- gaseous Hf(MeCp)2Me(OMe)⁺, doublet, cation of: methoxo(methyl)bis(methylcyclopentadienyl)hafnium: ωB97X-D3(BJ) lowest Hirshfeld spin population on one methylcyclopentadienyl ligand 0.01, highest Hirshfeld spin population on one methylcyclopentadienyl ligand 0.02, Hirshfeld-partitioned spin population of the methyl fragment 0.80, Hirshfeld spin population on the methoxy ligand 0.01